Computed values

Compound  Space group  System  measured  Functional  Remark  Result
rock-salt ThSe  -  -  density = 10.18 g/cm³ (NaCl type, X-ray density, X-ray diffraction)  DFT (PBE)  -  density ρ 9.84 g/cm^3; formation energy with respect to competing phases -116 meV per atom; E_coh 5.99 eV atom⁻¹; density of states at the Fermi level 0.78 per eV per atom
SrIF  P4/nmm  -  -  HSE06 hybrid DFT  -  theoretical min. direct gap 5.46 eV
HfOsP  P-62m, hexagonal  -  -  r2SCAN meta-GGA  -  density ρ 14.72 g/cm^3; formation energy with respect to competing phases 15 meV per atom; E_coh 6.91 eV atom⁻¹; density of states at the Fermi level 0.62 per eV per atom
GaAlSiO5  P-1  -  -  r2SCAN meta-GGA  -  magnetic moment per atom 0.0 Bohr magnetons per atom
Ga2SnO4Cl2  C2/m, monoclinic  -  -  r2SCAN+rVV10  -  electron effective mass for density of states calculations 0.42 m₀; electron effective mass in the lightest direction 0.31 m₀; effective electron mass m_n* in the direction of largest mass 0.71 m₀; interband spacing to the next-higher band at the electron band edge 2.46 eV; hole density-of-states effective mass 4.66 m₀; smallest principal effective mass of holes 0.41 m₀
GaAlS3  P-3m1  -  -  HSE06 hybrid DFT  -  theoretical band gap E_g 2.8 eV
(1 1 1)-oriented Ba2ZnBiN surface  P21/m, monoclinic  -  -  r2SCAN+rVV10  -  surface formation energy 0.6 J m⁻²
SmPdSb2  P4/nmm, tetragonal  -  -  r2SCAN meta-GGA  4f moments left out  magnetic moment per atom 0.0 Bohr magnetons per atom
sample of GeO2 with 10^15.3 Al and 10^17.8 Si dopant atoms per cubic centimeter that was grown at 950 °C (anion share 1, hydrogen pressure 10^0 bar) before annealing at 950 °C  -  -  -  Ours   (r2SCAN)  hydrogen from H2 or its compound with the anion, whichever gives it the lower chemical potential  E_F (T = 300 K) 0.257 eV; E_A − E_V 0.112 eV; log10 of the solid solubility limit in atoms/cm³ 20.38; supersaturation of the dopant -0.184 eV
γ-CuBr  F-43m, cubic  -  band gap = 2.94 eV (cubic, 293 K)  r2SCAN+D4  -  theoretical band gap E_g 0.9 eV
Mg2Zn5Ge4TeO18  P3  -  -  DFT (PBEsol)  -  enthalpy of formation -1.7 eV atom⁻¹
4H-SiC, doped with 10^18.4 cm⁻³ Al, grown at 2200 °C with anion share 1  -  -  -  VASP (PBEsol with hybrid band edges)  in holes, at the solubility limit  log10 of the doping limit in cm⁻³ 18.02
Ba5Nb2O10  C2, monoclinic  -  -  BEEF-vdW  -  magnetic moment per atom 0.0 Bohr magnetons per atom
LiAgI2  I41/amd, tetragonal  -  -  r2SCAN+rVV10  -  theoretical band gap E_g 1.8 eV
(3 1 0)-oriented cubic CsPbF3 surface  Pm-3m, cubic  -  -  r2SCAN meta-GGA  -  surface formation energy 0.2 J m⁻²
Ce-doped {Lu12}[Ga8](Al12)O48  -  -  -  ΔSCF with PBEsol  -  emission transition energy 2.581 eV
rock-salt CaS  -  -  band gap = 4.41 eV  r2SCAN meta-GGA  -  theoretical band gap E_g 2.8 eV
K3Pb2F11  I4/m, tetragonal  -  -  r2SCAN meta-GGA  -  enthalpy of formation -2.5 eV atom⁻¹
Pd(100)|MgO|NiO|MgO at +1.7% strain  -  -  -  PBE+U  -  work function 3.38 eV; ordering energy (ΔE_ord) 91.6 meV; stress–thickness product σ_f·t_f -14.5 N/m; ideal work of adhesion 0.737 J m⁻²
SrCu2O2  I41/amd  no spin  -  r2SCAN+rVV10  -  volume 14 Å³ per atom
BaCu2S2  C2/m, monoclinic  -  -  r2SCAN meta-GGA  -  enthalpy of formation -1.1 eV atom⁻¹
Y4Te3S4  C2/m  interstitial H  -  the study of a defect (r2SCAN, against HSE06's band edges)  -  ΔH_f of the defect at E_F = E_VBM + E_g/2 in its most favorable growth limit 1.75 eV
GaAs (dopant: Zn, doping density: 10^19.3/cm³, growth: 900 °C at anion share 0.8)  -  -  -  VASP (PBEsol with hybrid band edges)  in holes, at the solubility limit  log10 of the doping limit in cm⁻³ 20.21
HfSnO4  Pmmm, orthorhombic  -  -  HSE06 hybrid DFT  -  theoretical min. direct gap 3.87 eV